r2SCAN gives Al on Si's site in β-Si3N4 in P63/m (charge -1, atom: N with 2 Si at 1.69 Å and 1 Al at 1.83 Å, 1.8 Å from the defect) a net Bader charge on N in the ground state of -2.32 e and a Δq_Bader(N) relative to the pristine bulk of -0.01 e.

r²SCAN on r²SCAN+rVV10 geometries gives an N atom (bonded to 2 C and Si, and to Si of the surface) of intact adsorbed trimethyl(pyrrolidino)silane on dried amorphous SiO2, with strained, exposed Si and 1.4 free OH per nm² (coverage 0.69 per nm²) (remark: one small patch, and a learned potential made the glass; the surface is metastable, as it has a lower form) a N Bader charge (ground state) of -1.56 e, a net Bader charge of the core-ionized nitrogen atom, core-hole charge included of -1.35 e and an adsorbate's uptake of Bader electrons in response to core ionisation (overstates the charge transfer) of 0.14.

r²SCAN on r²SCAN+rVV10 geometries predicts that a surface N atom (bonded to 2 H and Al, and to Ga of the adsorbate; accepting 2 H bonds from N, donating 2 H bonds to N; 0.1 Å above the adsorbate-free surface's top heavy atom) beside intact adsorbed GaMe3 on AlN(0001) with 75% NH2 and 25% NH3 on the top-layer Al sites (coverage 1.00 per nm²) (remark: the slab has an unscreened polarization field) has a N Bader charge (ground state) of -1.64 e and a net Bader charge of the core-ionized nitrogen atom, core-hole charge included of -1.44 e.

r²SCAN on r²SCAN+rVV10 geometries predicts that an N atom (in C2H6N; bonded to 2 C, and to 2 Mo of the surface) of the adsorbed product of the step Hf(NMe2)4 → Hf(NMe2)3* + NMe2* on clean Mo(110) surface (coverage 0.89 per nm²) (remark: the product may have lower forms) has a N Bader charge (ground state) of -1.23 e, a net Bader charge of the core-ionized nitrogen atom, core-hole charge included of -1.19 e and an adsorbate's uptake of Bader electrons in response to core ionisation (overstates the charge transfer) of 0.62.

r²SCAN on r²SCAN+rVV10 geometries predicts that an N atom (bonded to 2 C and Ta, and to Si of the surface; N-C 1.49 to 1.50 Å, N-Ta 2.18 Å, N-surface Si 2.00 Å) of intact adsorbed Ta(NMe2)5 on bare Si(100), with buckled dimers (p(2×2)) (coverage 0.85 per nm²) (remark: partly dissociated, with a bond stretched by over 18%; at best metastable, as a reacted form is lower) has a N Bader charge (ground state) of -1.41 e, a net Bader charge of the core-ionized nitrogen atom, core-hole charge included of -1.29 e and an adsorbate's uptake of Bader electrons in response to core ionisation (overstates the charge transfer) of 0.24.

r2SCAN gives Zn replacing Ga (ZnGa) in wurtzite gallium nitride (charge -1) a N Bader charge averaged over 4 atoms located 2.0 Å from the center of the defect of -1.60 e and a Ga Bader charge averaged over 11 atoms located 3.2 Å from the center of the defect of 1.61 e.